Simulation summary

Ag$_{Mg}$ (site 2 of 2) in orthorhombic ordered Mg$_{0.75}$Hg$_{0.25}$S (Pmn2$_{1}$) (1/12 substitution) was studied in r2SCAN, where its total spin moment per cell equals 1 Bohr magnetons and its largest single-site spin moment (m$_{max}$) equals 0.222 Bohr magnetons. Within PBEsol, neutral H$_{i}$ in orthorhombic Co5 Ti6 (Cmmm) (supercell of 33 atoms) (remark: doubtful) is found to have a total spin moment per cell of 4.578 Bohr magnetons and a largest single-site spin moment (m$_{max}$) of 0.545 Bohr magnetons. Ti$_{In}$ in thortveitite-type In$_{2}$Si$_{2}$O$_{7}$ (1/8 substitution) was studied in optB88-vdW (remark: doubtful: the moment doesn't fit the electron count, so bands are partly filled on this k-mesh), where its total spin moment per cell equals 0.889 Bohr magnetons and its largest single-site spin moment (m$_{max}$) equals 0.786 Bohr magnetons. Within rVV10, Se substituting for Br in YClBr2 (C2/m) (1 in 16) is found to have a total spin moment per cell of 1 Bohr magnetons and a largest single-site spin moment (m$_{max}$) of 0.636 Bohr magnetons. Within PBEsol, Pd$_{Sc}$ in thortveitite (Sc$_{2}$Si$_{2}$O$_{7}$) (C2/m) (with 10% palladium) is found to have a total spin moment per cell of 1 Bohr magnetons and a largest single-site spin moment (m$_{max}$) of 0.572 Bohr magnetons. Bi$_{S}$ (next to 3 Mo) in rhombohedral Mo1 S2 Te2 W1 (R3m) (1/8 substitution) was studied in r2SCAN+rVV10 (remark: doubtful: the moment doesn't fit the electron count, so bands are partly filled on this k-mesh), where its total spin moment per cell equals 0.778 Bohr magnetons and its largest single-site spin moment (m$_{max}$) equals 0.125 Bohr magnetons. Within LDA, Ir$_{Si}$ (site 1 of 2) in orthorhombic O2 Si1 (Ibam) (with 16.7% iridium) is found to have a total spin moment per cell of 1 Bohr magnetons and a largest single-site spin moment (m$_{max}$) of 0.605 Bohr magnetons. Within r2SCAN+rVV10, Fe substituting for Al in beta-Al2TiO5 (Cmcm) (1 in 12) is found to have a total spin moment per cell of 5 Bohr magnetons and a largest single-site spin moment (m$_{max}$) of 3.956 Bohr magnetons.